Calculated properties

- tetragonal (P42/nmc) HfO2 with Al on 6.25% of the cation sites and P on 6.25% of the cation sites, stress-free, one quasi-random Hf28Al2P2O64 cell: GGA-PBEsol (remark: the same calculation in r2SCAN+rVV10 missed its lab check; the tetragonal cell is distorted, and is tetragonal only on average) energy relative to the monoclinic phase -20.2 meV per formula unit